Computed values

Within ωB97M-V/C-PCM//B3LYP-D4, the Ge(OH)2F-GeH3 + H2O2 reaction in water (Ge–Ge bond oxidation, Ge cluster model) (with 3 extra water molecules treated explicitly, 1 mol L⁻¹ etchant, oxidation via a multistep mechanism) (remark: this method missed its lab check; in ωB97M-V/SMD it lies below a neighboring minimum, so is no barrier from that side) is found to have a Gibbs energy of the first transition state relative to the separated reactants (Ge-O forms and H transfer, 25 °C) of 43.0 kJ/mol.

Within r2SCAN+rVV10, an O atom (in C4H10AlO3; bonded to O and C) of the adsorbed product of the step O-AlEt2* + O3 → O-AlEt(OOOEt)* (earlier: AlEt3 monomer binds at O-H and loses Et as C2H6) on OH-terminated α-cristobalite SiO2(101) bearing 4.9 single Si–OH groups per square nanometer (areal coverage of 0.61 per square nanometer) (remark: the product may have lower forms) is found to have a bond length O-O of 1.43 Å, a bond length O-C of 1.43 Å and a height above the adsorbate-free surface's top heavy atom of 1.8 Å.

Within r2SCAN+rVV10, a surface N atom (bonded to 2 Si, and to Ta of the adsorbate; 0.2 Å below the adsorbate-free surface's top heavy atom) beside intact adsorbed TaCl5 on pristine (0001) facet of β-phase Si3N4 (areal coverage of 0.67 per square nanometer) (remark: the surface is metastable, as it has a lower form; partly dissociated, with a bond stretched by over 18%) is found to have a shortest bond length N-Si of 1.76 Å, a longest bond length N-Si of 1.79 Å and a bond length N-Ta (to the adsorbate) of 1.96 Å.

Within r2SCAN meta-GGA, Hf0.5Zr0.5O2:La,V (9.38 and 9.38 cat%, respectively) in the monoclinic P21/c phase (cell and ions relaxed to zero stress, single Hf13Zr13La3V3O64 SQS cell) (remark: not checked against measurements) is found to have a mean optical permittivity of 4.95.

Within transition-state theory on r2SCAN+rVV10, the reaction Ge-Ge + H2 → Ge-H + H-Ge of one molecule with one Ge-Ge bond in non-crystalline GeSe (at one 2.65 Å Ge–Ge bond selected for a low-lying TS, attacked centre linked to 2 Se and 2 Ge, leaving centre to 2 Se and 2 Ge with its back bonds at 92°, 114° and 116° to that bond) (remark: not checked against measurements; a learned potential made the glass; no tunnelling or back reaction) is found to have a log10 of the prefactor in s⁻¹ (including the zero-point term, 900 °C) of 12.6.

Within r2SCAN meta-GGA, an additional He atom in a-Ta36Si14N50 (average over simulation cells, zero-point energy not included) (remark: not checked against measurements; a cell of the glass isn't fully settled; the settled glass's own saddles weren't calculated, which makes the barrier unsure; for H in metallic glasses such barriers are mostly above the measured ones; a learned potential made the glass) is found to have an activation energy of permeation (per atom, from He gas) of 3.30 eV.

Within PBE0-D3(BJ)//ωB97X-D3(BJ), gaseous ZrF4(AsH3) (name: (arsine)tetrafluorozirconium) (remark: not checked against measurements; another form is lower in this method) is found to have an adiabatic electron affinity (the anion is in loosely held pieces) of 0.44 eV and an anion vertical detachment energy (the anion is in loosely held pieces) of 2.08 eV.

4H-SiC(11-20), originally bare, with an adsorbed HF density of 3.7 nm⁻² (1.07 nm² surface cell) was studied in r2SCAN+rVV10, where its mean Bader charge (added H bonded to 1 C) equals 0.08 e and its mean H-C bond length (added H bonded to 1 C) equals 1.096 Å.

Within HSE06 hybrid DFT, an Al dangling bond (backed by three N) with added NH2 near the interface of Si3N4 on the polar faces of Al0.25Ga0.75N (in Al0.25Ga0.75N, 0.7 Å from the metal-polar Al0.25Ga0.75N(0001)/Si3N4 interface (no. 1)) (remark: one site in one model; the site was built around H, so may be tight; a lower structure may be missing; its depth differs with its charge; not checked against measurements) is found to have a passivation reaction energy (negative if exothermic) exchanging atoms with N2 molecules and H2 molecules (Fermi level at mid-gap of Al0.25Ga0.75N) of -0.69 eV and a passivation reaction energy (negative if exothermic) from NH3, releasing 1/2 H2 (Fermi level at mid-gap of Al0.25Ga0.75N) of 0.42 eV.

Within PBE0-D3(BJ)//ωB97X-D3(BJ), the gas-phase dissociative electron attachment e⁻ + Zr(OMe)3(OSiMe3) → Zr(OMe)3⁻ + OSiMe3 (remark: not checked against measurements) is found to have a thermochemical threshold energy at 0 K of 5.30 eV.

Within optB86b-vdW on r2SCAN geometries, silver diffusion by exchange with a vacancy in hafnium carbide in Fm-3m, #225 (on the Hf sublattice, in a pair with one Hf vacancy) (remark: not checked against measurements) is found to have a solute-vacancy binding energy (positive if they attract) of 3.04 eV.

Within r2SCAN meta-GGA, P on S's site in zinc-blende ZnS in F-43m (charge 0, D2d but nearly Td symmetry, local vibrational mode: the only one, 2-fold degenerate, in a phonon gap) (remark: the cell may be too small; may depend on the cell's size and k-points) is found to have a share of the mode's kinetic energy (on a nearby S, the 2nd highest in share of 4 such) of 0.04, a share of the mode's kinetic energy (on a nearby S, the 3rd highest in share of 4 such) of 0.03 and a share of the mode's kinetic energy (on a nearby S, the 4th highest in share of 4 such) of 0.03.

Within HSE06-D3(BJ)//r2SCAN+rVV10 with a ωB97M-V cluster correction, the etch step (*Si)SiCl3 → *SiCl + SiCl2(g) (SiCl2 leaving; once the site has reacted with 2 HCl) on H-terminated Si(110) (one H per surface Si atom) (1.25 nm² surface cell) (remark: r2SCAN+rVV10 missed its lab check on barriers; a higher saddle may lie on the way; a lower path may exist; may include the relief of strain in an etched pit; other bonds change too) is found to have a reverse barrier (from the adsorbed products) of 1.67 eV.

Within ωB97M-V//ωB97X-D3(BJ), the gas-phase dissociative ionization e⁻ + Hf(OMe)4(OMe2) → Hf(OMe)4 + Me2O⁺ + 2 e⁻ (remark: not checked against measurements) is found to have a thermochemical threshold energy at 0 K of 10.24 eV.

An O atom (neighbours Ga at 1.86 Å (which has 4 O), In at 2.02 Å (4 O), In at 2.34 Å (5 O); 1.7 Å from the defect) at an O vacancy (charge +2; the missing O was bonded to 2 In and 1 Ga; nearest metals In at 1.6 Å, Ga at 2.6 Å, In at 2.6 Å, Ga at 3.1 Å and Ga at 3.6 Å) in a-InGaO (In:Ga = 1:2) was studied in LAK with a full core hole on r2SCAN geometries (remark: such values missed their lab check; a learned potential made the glass; includes a lasting rearrangement of the glass), where its shift of the onset of the O K-edge absorption (relative to the same atom without the defect) equals 0.35 eV and its shift of the centroid of the O K-edge absorption (relative to the same atom without the defect) equals 0.30 eV.

The reaction O-H* + SnMe(NMe2)3 → O-SnMe(NMe2)2* + HNMe2 (first ligand exchange) on hydroxylated α-Al2O3(0001), with 15.3 bridging OH per nm² (1.37 nm² cell) was studied in HSE06-D3(BJ)//r2SCAN+rVV10 (remark: r2SCAN+rVV10 missed its lab check on barriers; includes a rearrangement after desorption), where its overall barrier (largest rise from any state to a later one, desorption included) equals 0.78 eV.

Within r2SCAN-D4/SMD//B3LYP-D4, cleavage of Si(OH)3-SiH2BH3⁻ at its Si-Si bond by OH⁻ in water, as a cluster model for boron-doped silicon (3 additional explicit water molecules, 1 M etchant, associative mechanism) (remark: this method missed its lab check; the change with temperature is unreliable; continuum solvation is poor at so high a charge) is found to have a log10 of the Eyring rate per bond in s⁻¹ (80 °C, 1 mol/L of etchant) of -0.4.

interstitial O near the interface of amorphous SiO2 on amorphous InGaZnO4 (model 2) (6.3 Å into the amorphous InGaZnO4 from interface 2, bonded to 1 Ga + 1 In + 1 Zn at charge +2, bonded to 1 Ga + 1 In + 1 Zn at charge -2) was studied in r2SCAN meta-GGA (remark: one site in one model; a metastable level in HSE06; the glass itself may hold the carrier; the defect moves or rebonds away from this site; its depth differs with its charge; the same calculation in HSE06 missed its lab check), where its transition level above valence band of amorphous InGaZnO4 (0/-1) equals 0.92 eV.

subsurface interstitial C under the Si/Ti-terminated C54-TiSi2(131) surface (axes a < b < c, 1.4 C atoms/nm², most stable site up to 2.15 Å deep) was studied in RPBE on rescaled rev-vdW-DF2 geometries (remark: the same calculation in rev-vdW-DF2 missed its lab check on pure metals; a host atom moved far off its site), where its absorption energy (C taken from gaseous CH4 minus 2 H2, negative if exothermic) equals 2.43 eV and its energy relative to C on the surface equals 0.38 eV.

the clean W(110) surface after uptake of 7.1 I atoms/nm² (0.85 nm² surface cell) was studied in r2SCAN+rVV10, where its mean Bader charge (added I bonded to 3 W) equals -0.40 e and its mean I-W bond length (added I bonded to 3 W) equals 2.883 Å.

hydrogen interstitial defect in a-In-Hf-O, In/Hf = 5/1 (155-atom supercell, sample 6, EF at the CBM, referenced to ½H2) was studied in HSE06 (relaxed in HSE06) (remark: a learned potential made the glass; not checked against measurements), where its formation energy at the most stable site (charge +1) equals -1.29 eV and its formation energy at the most stable site (charge -1, counting only the hydride at -1) equals 0.89 eV.

An O atom (bonded to 3 In; 2.64 Å from the defect) at an O vacancy holding two H (charge 0; as two H on metals; the missing O was bonded to 4 In; nearest metals In at 1.7 Å, In at 2.4 Å, In at 2.4 Å, In at 2.8 Å and Zn at 3.7 Å) in amorphous In-Zn oxide (In:Zn = 2:1) was studied in LAK on r2SCAN geometries (remark: such values missed their lab check; a learned potential made the glass; includes a lasting rearrangement of the glass), where its quadrupole coupling C_Q of ¹⁷O equals 4.11 MHz.

Within r2SCAN+rVV10, a neutral O atom on As's site in clean GaAs(111)A-2×2 (1.66 nm² cell) is found to have a mean length of the O atom's bonds to the host (in the sixth atomic layer) of 1.98 Å.

Within rev-vdW-DF2, CH3CH2I(ads) → CH3CHI(ads) + H(ads) on Ru(0001) at a Cl precoverage of 5.9 nm⁻² (surface cell area 1.02 nm²) (remark: the barrier may be too high, as the path starts above the reactants' lowest state) is found to have a C-H distance in the transition state (breaking bond) of 1.52 Å, a magnitude of the transition state's imaginary frequency (rigid slab) of 948 cm-1, a net Bader charge on the adsorbate in the transition state of 0.06 e and a zero-point correction to the forward barrier of -0.18 eV.